First-principles data

HSE06 gives a vacancy of Ga next to interstitial H in wurtzite GaN (P63mc) (charge 0, spin 1, about Cs symmetry, nucleus: Ga with 4 N at 1.89 to 1.98 Å, 4.7 Å from the atom with the most spin) (remark: the isotropic part lacks core polarization) an isotropic ⁶⁹Ga hyperfine coupling a of -8.97 MHz and an axial ⁶⁹Ga hyperfine coupling b (A∥ = a + 2b) of 0.82 MHz.